crystal & symmetry & case & method & remark & result & measured \\
\hline
monoclinic Cs2SrSn2S4 & C2/m & - & HLE16 & - & hole eff. mass (directional harmonic avg.) 1.224 m0 & - \\
monoclinic ordered GeS0.25Se0.75 & P21/m & ultrathin sheet, 3 layers & LDA & - & hole eff. mass (directional harmonic avg.) 0.386 m0 & - \\
monoclinic HfSnPtSe6 & Cm & - & r²SCAN+D3(BJ)-ATM & doubtful & hole eff. mass (directional harmonic avg.) 0.808 m0 & - \\
monoclinic ordered CaZn0.5Cd0.5As0.5P0.5 & Pm & - & PBEsol & - & hole eff. mass (directional harmonic avg.) 0.660 m0; ΔH_mix relative to Ca2ZnCdP2 (P2/m) and Ca2ZnCdAs2 (P2/m) 3.567 meV/atom & - \\
SrCaNCl & R3m & - & r²SCAN & doubtful & hole eff. mass (directional harmonic avg.) 2.817 m0 & - \\
SrCaCu4O4 & I-4m2 & - & r²SCAN & - & hole eff. mass (directional harmonic avg.) 0.717 m0; ΔH_mix relative to SrCu2O2 (I41/amd) and CaCu2O2 (I41/amd) 6.771 meV/atom & - \\
orthorhombic ordered Ga0.2Al0.8N & Immm & - & r²SCAN & - & hole eff. mass (directional harmonic avg.) 0.664 m0 & - \\
monoclinic ordered Ba0.2Ca0.8Te & C2/m & - & PBEsol & - & hole eff. mass (directional harmonic avg.) 0.319 m0 & - \\
orthorhombic ZnSnSCl2 & Cmcm & - & r²SCAN+rVV10 & - & hole eff. mass (directional harmonic avg.) 1.764 m0 & - \\
tetragonal TlHBr2 & I4/mcm & - & PBEsol & - & hole eff. mass (directional harmonic avg.) 0.514 m0; Voigt–Reuss–Hill shear modulus 7.13 GPa; Young's modulus E in the Hill approximation 18.89 GPa; elastic modulus C11 30.96 GPa; elastic modulus C12 18.79 GPa & - \\
Li4Cd2Si2SeS5Te2 & P1 & - & PBEsol & - & hole eff. mass (directional harmonic avg.) 0.930 m0; ΔH_mix relative to Li2CdSiSe3Te (Cm) and Li2CdSiS3Te (Cm) -0.868 meV/atom & - \\
orthorhombic ordered Al0.6In0.4P0.6Sb0.4 & Imm2 & - & PBEsol & - & hole eff. mass (directional harmonic avg.) 0.289 m0; ΔH_mix relative to In5P3Sb2 (Imm2) and Al5P3Sb2 (Imm2) 6.665 meV/atom & - \\
orthorhombic MgPb2SSe2 & Imm2 & - & PBEsol & - & hole eff. mass (directional harmonic avg.) 0.210 m0; Voigt–Reuss–Hill shear modulus 27.01 GPa; Young's modulus E in the Hill approximation 70.14 GPa; Hill-averaged Poisson ratio 0.298; polycrystalline P-wave velocity 3.665 km/s & - \\
Li2TeF6 & P-31m & - & r²SCAN & - & hole eff. mass (directional harmonic avg.) 1.416 m0; Voigt–Reuss–Hill shear modulus 34.87 GPa; Young's modulus E in the Hill approximation 88.06 GPa; elastic modulus C11 98.85 GPa; elastic modulus C12 34.19 GPa & - \\
orthorhombic BiSbSe3 & Pmn21 & ultrathin sheet, 3 layers & r²SCAN+D4 & - & hole eff. mass (directional harmonic avg.) 0.652 m0 & - \\
chalcopyrite CdSiP2 & - & - & PBEsol & - & hole eff. mass (directional harmonic avg.) 0.262 m0 & hole mass = 0.7 m_e (chalcopyrite) \\
rhombohedral ordered ZnTe0.25Se0.75 & R-3m & - & rVV10 & - & hole eff. mass (directional harmonic avg.) 0.396 m0; Voigt–Reuss–Hill shear modulus 15.23 GPa; Young's modulus E in the Hill approximation 38.70 GPa; elastic modulus C11 83.40 GPa; elastic modulus C12 28.81 GPa; elastic modulus C13 10.08 GPa & - \\
SbGaS2Te & Cc & - & N12 & - & hole eff. mass (directional harmonic avg.) 0.400 m0 & - \\
triclinic Zn6SiGe2O12 & P1 & - & r²SCAN-L & - & hole eff. mass (directional harmonic avg.) 3.601 m0 & - \\
triclinic Rb2K2LiAgAs2 & P-1 & - & HSEsol & doubtful & hole eff. mass (directional harmonic avg.) 3.674 m0 & - \\
trigonal NaAg2TlSe2 & P-3m1 & - & HSE06 & doubtful & hole eff. mass (directional harmonic avg.) 0.691 m0 & - \\
monoclinic CsKSr2STe2 & Cm & - & PBEsol & - & hole eff. mass (directional harmonic avg.) 0.453 m0; Voigt–Reuss–Hill shear modulus 6.00 GPa; Young's modulus E in the Hill approximation 16.19 GPa; largest normal-mode wavenumber at the simulation cell's Brillouin-zone center 264.7 cm⁻¹; Hill-averaged Poisson ratio 0.349; polycrystalline P-wave velocity 2.581 km/s & - \\
tetragonal Al4P2BiAs & I-4 & - & PBEsol+D3(BJ) & - & hole eff. mass (directional harmonic avg.) 0.251 m0; ΔH_mix relative to Al2PBi (I-42d) and Al2PAs (I-42d) 20.40 meV/atom & - \\
LuSbI6 & C2 & - & SCAN+rVV10 & - & hole eff. mass (directional harmonic avg.) 1.162 m0 & - \\
monoclinic Zn2SnSe2S2 & P2 & - & PBEsol & - & hole eff. mass (directional harmonic avg.) 0.281 m0; optical transition energy (median) 4.817 eV; ΔH_mix relative to Zn2SnSe4 (P-42m) and Zn2SnS4 (P-42m) 4.897 meV/atom & - \\
monoclinic ordered Rb0.4Na0.6Br & C2/m & - & PBEsol & - & hole eff. mass (directional harmonic avg.) 1.245 m0; Voigt–Reuss–Hill shear modulus 8.50 GPa; Young's modulus E in the Hill approximation 21.82 GPa; Hill-averaged Poisson ratio 0.283; polycrystalline P-wave velocity 2.905 km/s & - \\
orthorhombic Ba3SiS3O2 & Cmm2 & - & r²SCAN & doubtful & hole eff. mass (directional harmonic avg.) 0.691 m0 & - \\
tetragonal Rb2SnBr2Cl4 & I4/mmm & - & PBEsol & doubtful & hole eff. mass (directional harmonic avg.) 1.214 m0 & - \\
tetragonal ordered Na0.5Li0.5S & I-4m2 & - & vdW-DF3-opt1 & doubtful & hole eff. mass (directional harmonic avg.) 0.922 m0 & - \\
orthorhombic SrSiO3 & Pna21 & - & r²SCAN+D3(BJ)-ATM & doubtful & hole eff. mass (directional harmonic avg.) 6.279 m0 & - \\
triclinic ordered BTe0.25Se0.75S & P1 & - & rVV10 & - & hole eff. mass (directional harmonic avg.) 0.649 m0 & - \\
Li4SnO4 & Cmcm & - & mBEEF & - & hole eff. mass (directional harmonic avg.) 1.740 m0 & - \\